Relaxed structures from a DFT study of these cases:
- an O vacancy with added 2 H near the interface of amorphous HfO2 on amorphous InGaZn4O7
- an O vacancy near the interface of amorphous HfO2 on amorphous InGaZn4O7

They can include metastable forms and reference structures, such as a clean host or a free molecule. Learned potentials proposed many of the starting structures, and made any amorphous part.

A periodic cell (Ga11Hf40In11O156Zn44, charge +2), relaxed in r2SCAN:
262
Lattice="11 0 0 0 11 0 0 0 26.5684" pbc="T T T"
O 4.365 8.58 0.15
O 10.943 7.123 0.581
O 2.908 6.416 0.676
In 1.406 2.537 0.835
O 9.654 9.494 0.903
O 6.705 8.941 0.975
Zn 0.099 10.777 1.025
Zn 7.276 7.079 1.103
O 6.128 5.511 1.333
O 1.841 9.959 1.4
Zn 5.767 1.823 1.531
O 1.159 4.487 1.451
Zn 2.836 8.338 1.453
O 5.138 10.979 1.536
In 7.907 10.502 1.633
O 10.763 1.56 2.01
Zn 4.364 5.889 2.03
Zn 3.274 0.072 2.121
Zn 10.083 7.946 2.175
O 7.676 1.427 2.386
O 2.522 1.897 2.516
Zn 5.434 9.081 2.549
O 5.19 3.315 2.617
O 8.816 4.063 2.661
Zn 6.832 4.291 2.705
Ga 9.212 2.302 2.83
O 8.383 7.188 2.773
O 4.158 7.674 2.92
Zn 1.443 5.496 2.962
O 6.982 9.89 3.61
Zn 0.89 1.691 3.659
O 3.232 5.312 3.696
O 0.033 6.489 3.728
In 3.615 3.123 3.905
O 10.143 9.159 3.949
O 3.938 10.511 3.945
In 8.989 5.615 4.087
Zn 5.727 0.153 4.419
Zn 8.137 8.574 4.374
O 2.097 8.335 4.544
O 9.897 1.844 4.574
O 7.045 4.786 4.63
Ga 3.473 7 4.696
Ga 0.318 7.988 4.8
Zn 10.123 10.888 4.912
O 1.206 0.255 5.008
O 5.014 1.978 5.057
O 1.706 3.033 5.086
Ga 2.657 10.026 5.122
Zn 6.323 3.288 5.517
O 8.165 7.093 5.615
Zn 1.007 4.761 5.819
O 4.919 7.369 5.776
O 10.05 4.829 5.856
Zn 6.389 6.108 5.984
Zn 9.478 2.971 6.209
O 2.313 6.083 6.281
Ga 1.262 1.639 6.41
O 8.967 10.358 6.357
O 5.954 10.749 6.417
O 10.983 7.889 6.591
Zn 4.629 1.202 6.804
O 7.689 2.331 6.796
O 5.315 4.549 6.877
Zn 5.104 8.956 6.896
O 3.178 9.682 6.862
Ga 7.617 0.399 6.992
In 9.381 6.487 7.21
O 2.813 1.355 7.348
O 0.416 0.241 7.543
O 0.091 2.771 7.517
Zn 3.665 5.341 7.512
Zn 10.351 9.522 7.573
Zn 1.576 7.386 7.89
O 7.675 5.449 8.045
Ga 2.274 10.655 8.309
In 6.538 3.621 8.417
O 5.163 2.045 8.513
O 10.981 5.97 8.611
O 5.995 8.32 8.597
O 7.521 0.135 8.806
O 9.239 8.129 8.825
O 2.56 4.217 8.914
O 3.278 6.95 8.941
O 1.179 9.161 8.878
Ga 0.051 1.467 8.991
Zn 0.594 4.184 9.015
Zn 3.228 2.382 9.152
O 3.893 10.489 9.424
Zn 5.616 0.486 9.525
In 6.714 6.432 9.605
Zn 4.258 8.536 9.614
O 1.732 1.092 9.76
In 7.568 9.285 9.857
O 5.339 4.871 9.98
Ga 10.155 6.881 10.02
O 10.043 0.408 10.158
O 10.458 3.129 10.249
O 7.337 3.017 10.38
Zn 8.109 1.205 10.509
In 3.28 5.495 10.486
In 0.076 9.567 10.64
O 8.722 5.989 10.807
O 3.919 2.198 11.089
O 0.503 7.452 11.117
O 6.59 7.819 11.136
O 6.605 10.919 11.146
Zn 8.846 4.059 11.206
Zn 5.582 3.338 11.345
O 9.093 8.992 11.373
In 3.356 0.065 11.463
O 4.036 8.94 11.591
Zn 10.694 1.764 11.666
O 1.941 4.699 11.984
Zn 2.272 8.133 12.037
O 1.562 10.083 12.011
Zn 2.449 2.836 12.174
O 3.982 6.42 12.25
O 8.924 1.329 12.401
Zn 8.336 7.306 12.369
Ga 5.211 7.789 12.558
Zn 8.812 10.378 12.642
O 1.016 1.765 12.999
Zn 0.585 5.699 13.01
Zn 6.238 0.096 13.05
O 5.266 3.96 13.175
O 4.328 0.503 13.341
O 8.461 4.099 13.253
O 6.675 7.026 13.507
Zn 3.583 5.049 13.608
O 1.578 7.334 13.626
O 9.752 6.624 13.673
Zn 6.727 5.035 13.75
Zn 1.024 10.877 13.82
Ga 8.429 2.348 13.924
O 10.272 9.938 13.917
O 6.685 1.804 14.011
O 7.413 9.851 14.016
O 3.006 3.039 14.166
Zn 10.838 8.131 14.287
O 0.054 4.33 14.53
O 4.649 8.344 14.479
Hf 4.889 2.326 14.692
O 2.251 9.791 14.94
Zn 4.158 10.281 14.898
Hf 1.183 2.711 14.961
O 9.503 1.524 15.2
Hf 9.372 5.26 15.237
Hf 2.652 7.72 15.335
O 3.141 5.75 15.405
O 7.342 5.806 15.542
Hf 6.577 7.749 15.523
Hf 8.871 10.274 15.468
O 1.066 0.907 15.692
O 8.306 3.688 16.04
O 5.098 3.795 16.028
O 8.502 8.31 16.015
O 4.798 0.78 16.076
O 0.75 7.761 16.072
O 7.663 0.436 16.578
O 1.944 3.338 16.74
O 10.418 9.879 16.673
O 5.448 6.616 16.919
O 5.915 9.156 16.902
Hf 1.453 10.287 16.927
O 9.845 5.976 17.015
O 3.048 8.793 17.086
Hf 8.87 2.077 17.173
Hf 3.426 4.702 17.158
Hf 6.689 4.658 17.303
Hf 10.314 7.911 17.517
Hf 5.923 0.103 17.666
O 10.316 3.487 18.01
O 2.071 0.709 18.145
O 7.325 2.851 18.229
Hf 4.564 7.957 18.156
O 10.241 0.972 18.283
O 3.061 6.311 18.355
Hf 0.984 2.303 18.492
O 4.967 4.314 18.473
O 7.737 5.766 18.633
O 0.67 9.187 18.627
O 8.899 8.638 18.901
O 4.787 9.911 18.947
O 7.502 0.263 19.047
Hf 9.604 5.091 19.136
O 0.213 6.641 19.135
O 5.174 1.532 19.205
O 2.359 3.858 19.155
Hf 9.353 10.617 19.585
O 5.69 7.444 19.824
Hf 4.246 3.279 20.065
Hf 1.828 5.678 20.1
Hf 7.237 2.01 20.304
O 8.683 3.619 20.332
Hf 7.721 7.733 20.302
O 0.66 2.037 20.485
Hf 1.19 8.899 20.49
Hf 4.428 0.023 20.554
O 10.952 4.675 20.749
O 2.729 7.554 20.718
O 2.467 10.404 20.656
O 9 1.137 20.842
O 8.968 6.377 20.915
O 10.888 10.381 21.031
O 5.942 3.453 21.091
O 3.402 1.736 21.165
O 3.563 4.964 21.206
O 8.38 9.517 21.271
O 6.201 0.553 21.457
Hf 10.026 2.759 21.565
Hf 4.73 7.377 21.682
Hf 1.634 0.847 21.873
O 4.757 9.453 21.857
O 10.983 7.94 22.033
O 6.745 7.988 22.173
O 1.411 5.876 22.331
Hf 10.202 5.9 22.471
O 5.764 5.882 22.648
O 7.883 2.557 22.662
Hf 6.61 10.042 22.733
O 10.849 1.149 22.945
O 1.713 3.118 22.883
Hf 9.949 9.868 22.87
Hf 6.546 4.058 22.986
O 1.544 9.688 23.009
Hf 2.916 4.574 23.128
O 10.313 3.942 23.209
O 3.623 7.338 23.389
Hf 1.581 7.661 23.448
O 8.286 5.48 23.458
O 8.316 10.883 23.546
O 4.619 3.45 23.628
O 2.412 0.93 23.805
O 8.886 8.247 23.773
Hf 7.121 7.08 24.104
O 5.734 0.586 24.244
Hf 0.506 2.444 24.503
O 10.982 6.713 24.506
O 6.086 8.896 24.519
Hf 7.754 1.472 24.674
O 2.465 5.658 24.816
O 10.753 9.723 24.804
Hf 4.073 1.859 24.884
Zn 9.12 4.122 24.887
O 7.172 3.547 24.98
Hf 1.837 10.398 25.037
O 9.541 2.077 25.122
O 5.613 6.103 25.263
O 2.127 8.372 25.288
Hf 3.912 7.119 25.488
O 2.378 2.916 25.561
O 10.969 4.096 25.726
Hf 9.846 8.112 25.661
O 3.666 0.008 25.797
O 8.174 7.036 25.928
O 0.818 0.889 26.064
Hf 5.554 10.157 26.093
O 7.301 0.33 26.317
Zn 5.905 4.381 26.27
Hf 1.051 5.666 26.331
O 5.099 2.589 26.415

A periodic cell (Ga11H2Hf40In11O156Zn44, charge +4), relaxed in r2SCAN:
264
Lattice="11 0 0 0 11 0 0 0 26.5684" pbc="T T T"
O 4.377 8.58 0.263
O 10.971 7.138 0.597
O 2.941 6.412 0.71
In 1.396 2.505 0.85
O 9.683 9.516 0.829
O 6.739 8.924 1.001
Zn 0.177 10.746 1.019
Zn 7.335 7.063 1.112
O 6.191 5.497 1.311
Zn 5.794 1.844 1.531
O 1.152 4.463 1.454
O 1.858 9.928 1.544
O 5.168 10.999 1.54
Zn 2.855 8.309 1.555
In 7.935 10.509 1.601
O 10.787 1.527 2.002
Zn 4.431 5.858 2.038
Zn 10.105 8.024 2.142
Zn 3.308 0.065 2.16
O 7.708 1.428 2.339
O 2.552 1.891 2.523
O 5.223 3.329 2.611
Zn 5.481 9.046 2.591
O 8.861 4.044 2.672
Zn 6.879 4.288 2.703
Ga 9.243 2.282 2.825
O 8.479 7.159 2.767
Zn 1.536 5.467 2.933
O 4.23 7.625 2.963
O 7.046 9.886 3.608
Zn 0.916 1.681 3.652
O 3.3 5.276 3.703
In 3.648 3.111 3.905
O 10.218 9.081 3.936
O 4.01 10.455 3.949
O 0.166 6.277 3.96
In 9.042 5.579 4.109
Zn 5.78 0.132 4.432
Zn 8.175 8.541 4.358
O 2.143 8.3 4.51
O 9.928 1.798 4.566
O 7.086 4.776 4.633
Ga 3.528 6.964 4.72
Ga 0.384 7.92 4.818
Zn 10.179 10.836 4.887
O 1.259 0.234 4.981
O 5.042 1.952 5.044
O 1.707 3.03 5.093
Ga 2.697 9.984 5.097
Zn 6.347 3.273 5.495
O 8.23 7.078 5.607
Zn 0.986 4.847 5.658
O 4.974 7.333 5.807
O 10.041 4.761 5.936
Zn 6.446 6.079 6.013
Zn 9.48 2.913 6.194
O 2.346 6.083 6.245
O 8.996 10.365 6.336
Ga 1.32 1.616 6.369
O 5.976 10.737 6.433
O 0.03 7.872 6.613
Zn 4.664 1.214 6.803
O 7.695 2.313 6.795
O 3.207 9.61 6.842
O 5.322 4.502 6.856
Zn 5.159 8.932 6.891
Ga 7.641 0.389 6.995
In 9.402 6.461 7.223
O 2.836 1.313 7.35
O 0.512 0.085 7.485
Zn 3.672 5.307 7.452
O 0.077 2.635 7.587
Zn 10.303 9.466 7.552
Zn 1.598 7.374 7.886
O 7.645 5.486 8.022
Ga 2.341 10.562 8.269
In 6.549 3.634 8.404
O 5.17 2.057 8.521
O 10.979 5.98 8.638
O 6.019 8.332 8.628
O 7.558 0.144 8.814
O 9.273 8.17 8.838
Ga 0.153 1.262 8.891
Zn 0.542 4.146 8.887
O 2.536 4.2 8.876
O 3.298 6.927 8.894
O 1.275 9.12 9.006
Zn 3.234 2.381 9.13
O 3.933 10.482 9.409
Zn 5.636 0.492 9.505
In 6.716 6.464 9.62
Zn 4.239 8.519 9.587
O 1.778 1.04 9.781
In 7.563 9.314 9.893
O 5.343 4.895 9.984
Ga 10.144 6.896 10.036
O 10.07 0.505 10.151
O 7.361 3.059 10.371
In 3.271 5.478 10.414
Zn 8.091 1.235 10.523
O 10.588 3.502 10.535
In 0.08 9.572 10.675
O 8.651 6.092 10.796
O 3.888 2.268 11.084
O 6.586 10.967 11.145
Zn 8.825 4.173 11.197
O 0.454 7.402 11.235
O 6.56 7.856 11.188
Zn 5.583 3.362 11.318
H 0.842 4.258 11.277
In 3.29 0.08 11.396
O 9.109 9.079 11.375
O 3.963 8.899 11.547
Zn 10.681 1.845 11.592
O 1.62 4.671 11.779
O 1.51 10.124 12.116
O 3.857 6.322 12.246
Zn 2.268 8.183 12.17
Zn 2.491 2.838 12.261
O 8.94 1.343 12.402
Zn 8.262 7.394 12.42
Ga 5.125 7.739 12.516
Zn 8.852 10.416 12.723
Zn 0.468 6.04 12.916
O 0.96 1.846 12.977
Zn 6.226 0.094 13.051
O 5.252 3.928 13.184
O 8.436 4.156 13.219
O 4.272 0.526 13.284
O 6.549 6.938 13.524
Zn 3.676 5.068 13.742
O 9.681 6.747 13.678
Zn 6.724 4.997 13.772
O 1.632 7.41 13.769
Ga 8.435 2.399 13.857
H 10.094 4.319 13.869
O 7.385 9.775 13.915
Zn 0.935 10.841 13.899
O 6.702 1.828 14.026
O 10.146 9.952 14.1
O 2.91 3.126 14.18
O 10.857 4.59 14.439
Zn 10.864 8.186 14.415
O 4.55 8.409 14.367
Hf 4.825 2.291 14.614
Zn 4 10.32 14.826
Hf 0.929 2.733 14.906
O 9.837 2.155 15.078
O 2.176 9.722 15.179
O 3.093 5.693 15.45
Hf 9.073 5.814 15.549
Hf 6.248 7.759 15.483
O 1.087 0.918 15.598
Hf 2.61 7.691 15.64
Hf 8.577 9.858 15.623
O 6.912 5.78 15.742
O 8.45 7.794 15.762
O 4.845 0.733 15.977
O 4.981 3.675 16.061
O 0.647 7.396 16.108
O 8.369 3.952 16.183
O 7.91 0.624 16.355
O 6.633 9.442 16.546
O 10.329 9.633 16.645
O 1.682 3.365 16.708
O 4.753 7.332 16.778
Hf 9.058 2.183 17.025
Hf 3.28 4.542 17.117
Hf 1.267 10.495 17.057
Hf 6.616 4.406 17.368
O 9.807 5.998 17.404
Hf 6.118 0.16 17.513
O 2.533 8.811 17.491
Hf 10.555 7.866 17.765
O 10.438 0.918 18.032
O 2.177 0.856 18.132
O 7.375 2.674 18.155
O 10.259 3.46 18.193
O 2.847 6.158 18.265
O 4.868 4.301 18.467
Hf 4.06 7.929 18.53
Hf 0.975 2.349 18.563
O 7.503 5.597 18.687
O 8.821 8.523 18.716
O 4.867 9.892 18.652
O 0.343 9.533 18.849
O 7.618 0.141 18.926
O 5.246 1.516 19.142
O 2.365 3.797 19.184
Hf 9.359 4.986 19.26
O 0.523 7.066 19.439
Hf 9.494 10.509 19.506
O 5.671 7.481 19.8
Hf 4.269 3.228 20.092
Hf 1.872 5.62 20.133
Hf 7.254 1.868 20.242
Hf 7.708 7.777 20.239
Hf 4.428 10.966 20.343
O 8.582 3.553 20.418
O 0.68 2.016 20.539
O 2.97 7.58 20.45
Hf 1.183 8.805 20.538
O 2.496 10.33 20.463
O 9.078 1.078 20.71
O 10.935 4.733 20.683
O 8.965 6.397 20.862
O 3.424 1.633 21.098
O 5.976 3.348 21.084
O 8.638 9.39 21.092
O 0 10.388 21.15
O 3.63 4.983 21.158
O 6.202 0.456 21.341
Hf 10.021 2.674 21.603
Hf 4.801 7.399 21.689
Hf 1.666 0.704 21.821
O 4.675 9.475 21.794
O 10.981 7.97 22.129
O 6.758 8.115 22.172
O 1.471 5.979 22.263
Hf 10.233 5.905 22.441
O 5.867 5.886 22.601
O 7.943 2.462 22.665
Hf 9.851 9.823 22.819
O 10.904 1.197 22.926
Hf 6.637 4.031 22.939
O 1.827 9.639 22.93
Hf 6.337 10.14 22.866
O 1.856 3.322 23.006
O 10.366 3.949 23.164
Hf 3.084 4.745 23.154
O 3.611 7.216 23.331
O 8.331 5.479 23.419
Hf 1.57 7.678 23.533
O 8.21 10.822 23.455
O 4.706 3.495 23.636
O 2.392 1 23.763
O 8.866 8.23 23.785
Hf 7.133 7.079 24.073
O 5.694 0.581 24.209
Hf 0.619 2.477 24.464
O 10.985 6.677 24.534
O 5.905 8.82 24.559
Hf 7.828 1.46 24.659
O 10.867 9.608 24.657
Hf 4.077 1.924 24.89
O 7.247 3.533 24.936
Zn 9.19 4.109 24.874
O 2.481 5.713 24.865
Hf 1.893 10.424 24.969
O 9.605 2.041 25.071
O 5.622 6.082 25.232
O 2.231 8.418 25.304
Hf 3.962 7.163 25.523
O 2.431 2.899 25.642
O 0.012 4.075 25.715
Hf 9.858 8.099 25.651
O 3.679 0.032 25.776
O 8.185 7.025 25.907
O 0.856 0.848 26.036
Zn 5.975 4.385 26.235
Hf 5.531 10.145 26.168
O 7.318 0.274 26.255
O 5.189 2.582 26.38
Hf 1.072 5.656 26.362

A periodic cell (Ga11H2Hf40In11O156Zn44, charge +4), relaxed in r2SCAN:
264
Lattice="11 0 0 0 11 0 0 0 26.5684" pbc="T T T"
O 4.372 8.563 0.25
O 10.96 7.102 0.563
O 2.94 6.4 0.688
O 9.677 9.473 0.836
In 1.363 2.505 0.856
O 6.718 8.933 0.996
Zn 0.148 10.729 1.023
Zn 7.285 7.066 1.092
O 6.144 5.498 1.298
Zn 5.774 1.832 1.541
O 1.163 4.465 1.483
Zn 2.839 8.3 1.525
O 1.845 9.918 1.507
O 5.133 10.991 1.537
In 7.94 10.494 1.603
O 10.757 1.52 1.999
Zn 4.382 5.848 2.039
Zn 3.275 0.06 2.161
Zn 10.107 7.936 2.156
O 7.689 1.425 2.32
O 2.514 1.881 2.529
O 5.175 3.336 2.597
O 8.818 4.06 2.639
Zn 5.455 9.058 2.583
Zn 6.835 4.292 2.688
O 8.399 7.191 2.746
Ga 9.214 2.3 2.804
Zn 1.447 5.485 2.99
O 4.199 7.635 2.957
O 6.997 9.912 3.602
Zn 0.884 1.679 3.662
O 3.231 5.301 3.72
O 0.031 6.504 3.712
In 3.609 3.119 3.898
O 10.146 9.17 3.919
O 3.962 10.486 3.965
In 8.997 5.614 4.058
Zn 8.144 8.576 4.336
Zn 5.736 0.151 4.439
O 2.107 8.325 4.533
O 9.899 1.853 4.551
O 7.048 4.797 4.611
Ga 3.489 6.995 4.705
Ga 0.322 8.005 4.78
Zn 10.109 10.896 4.871
O 1.207 0.249 5.019
O 5.017 1.986 5.052
O 1.707 3.027 5.091
Ga 2.658 10.014 5.123
Zn 6.318 3.307 5.505
O 8.17 7.101 5.579
Zn 1.025 4.755 5.814
O 10.064 4.835 5.842
O 4.911 7.369 5.821
Zn 6.396 6.122 5.963
Zn 9.475 2.98 6.183
O 2.305 6.093 6.298
O 8.96 10.404 6.333
Ga 1.271 1.635 6.401
O 5.939 10.771 6.44
O 10.987 7.927 6.579
Zn 4.627 1.25 6.812
O 7.687 2.361 6.787
O 5.32 4.569 6.875
Zn 5.107 8.972 6.912
O 3.15 9.654 6.871
Ga 7.612 0.432 6.983
In 9.387 6.495 7.156
O 2.807 1.366 7.373
O 0.098 2.772 7.511
Zn 3.681 5.378 7.516
Zn 10.308 9.549 7.537
O 0.435 0.219 7.565
Zn 1.596 7.42 7.843
O 7.686 5.491 8.047
Ga 2.273 10.65 8.295
In 6.547 3.66 8.407
O 5.154 2.094 8.524
O 10.973 6.038 8.619
O 5.989 8.366 8.646
O 7.53 0.179 8.798
O 9.195 8.193 8.765
O 2.547 4.251 8.945
O 3.273 6.976 8.942
Ga 0.059 1.495 8.965
Zn 0.586 4.239 8.997
O 1.22 9.145 8.954
Zn 3.212 2.412 9.155
O 3.889 10.533 9.401
Zn 5.623 0.508 9.49
In 6.703 6.496 9.591
Zn 4.214 8.578 9.602
O 1.71 1.071 9.805
Ga 10.038 6.954 9.93
In 7.594 9.356 9.879
O 5.346 4.928 9.993
O 10.027 0.488 10.139
O 10.449 3.215 10.238
O 7.327 3.056 10.38
Zn 8.094 1.248 10.519
In 3.292 5.536 10.495
In 0.154 9.725 10.638
O 8.686 6.048 10.79
O 3.885 2.262 11.096
Zn 8.836 4.125 11.136
O 6.601 10.978 11.133
O 0.38 7.456 11.166
O 6.699 7.877 11.178
Zn 5.566 3.371 11.32
O 9.204 9.06 11.338
In 3.347 0.14 11.418
Zn 10.677 1.839 11.62
O 4.14 9.054 11.569
H 10.872 7.486 12
O 2.02 4.768 12.097
O 1.597 10.086 12.125
O 4.005 6.53 12.224
Zn 2.455 2.869 12.257
O 8.942 1.334 12.412
Zn 8.344 7.329 12.414
Zn 2.572 8.275 12.381
Ga 5.311 7.846 12.506
Zn 8.892 10.392 12.691
Zn 6.261 0.128 13.042
O 0.957 1.815 12.975
O 5.201 3.959 13.179
O 8.47 4.158 13.215
Zn 0.751 5.77 13.217
O 4.315 0.531 13.315
O 6.677 6.939 13.527
Zn 3.578 5.115 13.577
O 9.852 6.707 13.61
Zn 6.707 4.981 13.754
O 1.668 7.42 13.771
Ga 8.451 2.396 13.867
H 10.105 4.265 13.908
O 7.425 9.805 13.898
Zn 0.978 10.79 13.899
O 6.711 1.862 14.01
O 10.185 9.925 14.075
O 2.909 2.982 14.25
O 4.659 8.444 14.336
O 10.852 4.508 14.517
Zn 10.897 8.169 14.465
Hf 4.823 2.295 14.621
Zn 4.052 10.314 14.848
Hf 0.962 2.647 14.931
O 9.842 2.102 15.089
O 2.241 9.663 15.202
O 3.082 5.648 15.384
Hf 9.075 5.782 15.527
Hf 6.276 7.744 15.481
O 1.1 0.836 15.599
Hf 8.604 9.852 15.6
Hf 2.635 7.646 15.702
O 8.498 7.773 15.688
O 6.918 5.77 15.759
O 4.878 0.73 15.996
O 5.003 3.674 16.075
O 0.679 7.326 16.122
O 8.369 3.926 16.171
O 7.921 0.598 16.363
O 6.681 9.405 16.552
O 10.366 9.581 16.613
O 1.681 3.326 16.726
O 4.716 7.347 16.74
Hf 9.063 2.162 17.029
Hf 3.287 4.513 17.075
Hf 1.283 10.458 17.086
Hf 6.62 4.385 17.379
O 9.785 5.97 17.381
Hf 6.134 0.133 17.518
O 2.515 8.782 17.54
Hf 10.549 7.832 17.76
O 10.447 0.889 18.024
O 2.185 0.832 18.145
O 7.386 2.66 18.165
O 10.261 3.437 18.199
O 2.848 6.135 18.217
O 4.863 4.293 18.465
Hf 4.068 7.902 18.539
Hf 0.977 2.325 18.575
O 4.874 9.862 18.645
O 7.507 5.585 18.702
O 8.816 8.493 18.699
O 7.623 0.125 18.936
O 0.323 9.505 18.85
O 5.251 1.494 19.138
O 2.365 3.776 19.187
Hf 9.362 4.963 19.269
O 0.518 7.031 19.424
Hf 9.491 10.488 19.517
O 5.673 7.449 19.791
Hf 4.269 3.207 20.082
Hf 1.871 5.591 20.124
Hf 7.712 7.744 20.231
Hf 7.256 1.849 20.256
Hf 4.425 10.945 20.336
O 8.585 3.538 20.426
O 2.971 7.547 20.431
O 0.683 1.99 20.546
Hf 1.182 8.779 20.53
O 2.495 10.3 20.463
O 9.085 1.061 20.712
O 10.94 4.704 20.685
O 8.973 6.376 20.867
O 3.422 1.608 21.095
O 5.973 3.329 21.082
O 8.648 9.358 21.08
O 3.631 4.963 21.151
O 0.004 10.364 21.151
O 6.196 0.433 21.339
Hf 10.029 2.657 21.608
Hf 4.801 7.371 21.683
Hf 1.667 0.674 21.83
O 4.672 9.45 21.78
O 10.99 7.951 22.12
O 6.755 8.097 22.161
O 1.474 5.958 22.252
Hf 10.231 5.888 22.459
O 5.87 5.864 22.587
O 7.932 2.436 22.657
Hf 9.85 9.796 22.818
O 10.9 1.175 22.925
Hf 6.632 4.008 22.943
O 1.826 9.625 22.94
Hf 6.323 10.119 22.867
O 1.851 3.298 23.006
Hf 3.077 4.722 23.147
O 10.365 3.929 23.173
O 3.612 7.202 23.321
O 8.325 5.451 23.423
O 8.201 10.791 23.448
Hf 1.571 7.657 23.53
O 4.7 3.476 23.636
O 2.376 0.983 23.775
O 8.873 8.193 23.765
Hf 7.131 7.059 24.062
O 5.688 0.562 24.208
Hf 0.616 2.449 24.468
O 10.979 6.648 24.513
O 5.898 8.8 24.553
Hf 7.821 1.434 24.655
O 10.855 9.588 24.658
Hf 4.065 1.909 24.897
O 7.242 3.506 24.936
Zn 9.187 4.078 24.883
O 2.477 5.696 24.851
Hf 1.884 10.403 24.986
O 9.599 2.017 25.065
O 5.618 6.056 25.212
O 2.222 8.394 25.303
Hf 3.965 7.146 25.51
O 2.424 2.885 25.653
O 0.01 4.041 25.736
Hf 9.851 8.075 25.651
O 3.672 0.016 25.772
O 8.164 7.023 25.901
O 0.842 0.833 26.04
Zn 5.96 4.367 26.231
Hf 5.526 10.134 26.168
O 7.317 0.255 26.253
O 5.182 2.563 26.381
Hf 1.081 5.628 26.366
